Crystal & Symmetry & System & Method & Remark & Result \\
\hline
Y3PdIn2Al3 & P-62m & (10-10) surface plane, 6.2-Å-thick slab & r2SCAN+SOC & - & DOS near EF (about ±0.2 eV) 0.869 states/eV per atom \\
CsKLaBiSe4 & P2/m & - & SevenNet-0 (machine-learned potential) & - & transverse wave speed cT in a polycrystalline solid 1.590 km s⁻¹; Debye characteristic temperature from elastic data 162.3 K \\
LaNiGe & P4/nmm & - & PBEsol & - & DOS near EF (about ±0.4 eV) 0.866 states/eV per atom \\
Ag2Ga2STe3 & C2 & P substituting for Te (site 1 of 2), 1 in 12 & HSE06 & doubtful: it includes the strain energy of another functional's geometry & ΔE_sub 1.3 eV \\